Compound	Space group	System	expt.	Functional	Remark	Result
Ta2NbSi6	#21	Al-on-Si substitution (next to 3 Nb, 9 Si and 2 Ta), with 16.7% aluminum	-	SCAN	-	density of states within about 0.4 eV of the Fermi level 0.244 states/eV per atom
B2PN	#115	S-on-P substitution, with 25% sulfur	-	PBE	-	calculated widest gap near the Fermi level 0.495 eV; calculated gap between filled and empty levels 0.000 eV
PdNi3	#59	(100)-oriented surface, 6.2 Å slab	-	LDA	-	density of states within about 0.2 eV of the Fermi level 2.015 states/eV per atom; spin polarisation near the Fermi level -81.73 %; largest spin moment on one atom 0.763 μB
GeO2	#181	-	GeO2 (phase not stated): formation enthalpy -580 kJ/mol (298 K)	RPBE	doubtful: it includes the strain energy of another functional's geometry	energy of formation -1.31 eV per atom
ordered Mg0.25Cd0.25Zn0.5O	#6	-	-	GW (G0W0@PBE)	-	calculated band gap 1.55 eV
CdBiO2Cl	-	neutral missing Cd atom in a sheet, 20-site supercell	-	PBEsol+D3	-	electron affinity 5.88 eV
In6Se5S	P1	neutral In vacancy (site 2 of 6), 36-atom cell	-	PBE+D3(BJ)	-	calculated widest gap near the Fermi level 0.810 eV; calculated gap between filled and empty levels 0.000 eV
ordered Mg0.5Zn0.5O	#26	(010)-oriented surface, 16.8 Å slab	-	HSE06@PBE	-	ionization potential 6.51 eV
Na2AgCuI4	#111	-	-	PBE	-	hole mass (harmonic mean over directions) 1.240 m_e; shear modulus (Hill average) 3.58 GPa; Young's modulus (Hill average) 10.07 GPa; highest zone-centre vibration of the computed cell 159.5 cm⁻¹
TiNbGe4	F222	-	-	MACE-MPA-0 (machine-learned potential)	without LO-TO splitting	top optical phonon 278 cm⁻¹
4H-Ge	P63/mmc	(10-10) surface, 13.9 Å film, hydrogen-capped	-	r²SCAN	-	electron affinity 3.55 eV
ordered Si2Ge0.5Sn0.5C	#6	-	-	PBEsol	-	density 4.181 g/cm³; mean distance to the nearest neighbour 1.973 Å; lattice constant a 6.000 Å; lattice constant b 3.429 Å; lattice constant c 6.326 Å; β of the conventional cell 90.09 °